Calculated properties

formula  symmetry  case  expt.  functional  remark  result
Ir<sub>4</sub>Co  -  thin film exposing the (0001) face, slab thickness ca. 11 Å, Miller indices {111} in the underlying cubic lattice, Rh substitution at the outermost Ir positions  -  LDA+SOC  -  density of states within about 0.2 eV of the Fermi level 1.469 states/eV per atom; largest spin moment on one atom 1.301 μB; largest orbital moment on one atom, in size 0.095 μB
YCu<sub>4</sub>P<sub>2</sub>(001)  P4<sub>2</sub>/mnm  3.7 Å thin film  -  optB86b-vdW  -  density of states within about 0.2 eV of the Fermi level 0.472 states/eV per atom
Ta<sub>3</sub>W(0001)  R-3m  5.6 Å thin film  -  r²SCAN  -  density of states within about 0.2 eV of the Fermi level 0.977 states/eV per atom
TiAl3-type VPt<sub>3</sub>  -  -  VPt3 (phase not stated): ordered moment = 1 μB (for V, 1.7 K, atomically ordered)  DFT-LDA  -  density of states within about 0.2 eV of the Fermi level 1.043 states/eV per atom; mean Fermi velocity 2.859 10⁵ m/s; largest spin moment on one atom 0.092 μB
MgNbZn<sub>2</sub>  P4/mmm  -  -  GGA-PBEsol  -  density of states within about 0.2 eV of the Fermi level 0.318 states/eV per atom; mean Fermi velocity 5.715 10⁵ m/s; shear modulus (Hill average) 54.07 GPa; Young's modulus (Hill average) 137.3 GPa; elastic constant C11 181.0 GPa; elastic constant C12 51.36 GPa
Ca<sub>4</sub>PtAu  -  thin film exposing the (001) face, ≈11-Å-thick layer with the outermost Ca substituted by Cd, indices in the ordered crystal's lattice basis  -  HSE  -  density of states within about 0.2 eV of the Fermi level 0.508 states/eV per atom
PdNiCu2  R-3m  (10-10) surface, 5.2 Å film  -  HISS  -  density of states within about 0.2 eV of the Fermi level 0.259 states/eV per atom; spin polarisation near the Fermi level -3.57 %; largest spin moment on one atom 1.013 μB
BaGa<sub>5</sub>  -  thin film exposing the (10-10) face, ≈8 Å thick, Ga → Pt substitution at the outermost Ga sites  -  rMS-RPBEl  doubtful  density of states within about 0.2 eV of the Fermi level 0.489 states/eV per atom
MgSnP  -  thin film exposing the (10-11) face, ~8 Å thick, indexed on the ordered crystal's axes  -  r²SCAN  -  density of states within about 0.2 eV of the Fermi level 0.432 states/eV per atom
TaV<sub>4</sub>Mo<sub>5</sub>  P4/mmm  -  -  DFT-LDA  -  density of states within about 0.2 eV of the Fermi level 0.772 states/eV per atom
Mg4Ag5Zn  P4/mmm  (110) surface, 4.6 Å film  -  vdW-DF-cx  -  density of states within about 0.2 eV of the Fermi level 0.447 states/eV per atom
Cu<sub>2</sub>GeSSe<sub>2</sub>(010)  Imm2  11.5 Å thin film  -  r²SCAN  -  density of states within about 0.2 eV of the Fermi level 0.158 states/eV per atom
MnRhTe  -  thin film exposing the (110) face, ~11 Å thick, indexed on the ordered crystal's axes  -  optB88-vdW  -  density of states within about 0.2 eV of the Fermi level 0.437 states/eV per atom; spin polarisation near the Fermi level 94.49 %; largest spin moment on one atom 3.975 μB
Ti<sub>2</sub>HfMoC<sub>4</sub>(010)  C2/m  7.7 Å thin film  -  r2SCAN+SOC  -  density of states within about 0.2 eV of the Fermi level 0.364 states/eV per atom
TaIr<sub>2</sub>Ga  -  thin film exposing the (100) face, approximately 8 Å in thickness, {110}-oriented with respect to the parent tetragonal axes  -  r²SCAN  doubtful  density of states within about 0.2 eV of the Fermi level 0.620 states/eV per atom
Pt<sub>8</sub>Ge  I4/mmm  -  -  GGA-PBEsol  -  density of states within about 0.2 eV of the Fermi level 1.016 states/eV per atom